DFT results

Within transition-state theory on r2SCAN+rVV10 (no better than guessing on published processes), the initial uptake of dicarbonyl(cyclopentadienyl)(ethyl)ruthenium after the inhibitor (dimethylamino)trimethylsilane (100 Pa; a full layer wherever it stays) on Cu(111) (bare) versus SiOCH, represented by methylated amorphous SiO₂ with 2.8 Si–CH₃ and 1.4 OH per nm² (at 10 Pa precursor) (remark: this method missed its lab check on sticking probabilities; first steps on ideal surfaces, not a film's selectivity; one patch of a glass that a learned potential made; the limits are for a further step that takes 1 s or no time; the slab may have a lower form; this approach missed its lab check on selectivity; uptake on Cu(111) may be too low) is found to have a lower bound on the orders of magnitude by which uptake is faster on Cu(111) than on SiOCH at 150 °C of 15.1, a lower bound on the orders of magnitude by which uptake is faster on Cu(111) than on SiOCH at 250 °C of 9.2, a lower bound on the orders of magnitude by which uptake is faster on Cu(111) than on SiOCH at 350 °C of 7.4, an upper bound on log10 of the uptake-rate ratio, Cu(111) to SiOCH, at 150 °C of 19.8, an upper bound on log10 of the uptake-rate ratio, Cu(111) to SiOCH, at 250 °C of 16.2 and an upper bound on log10 of the uptake-rate ratio, Cu(111) to SiOCH, at 350 °C of 13.7.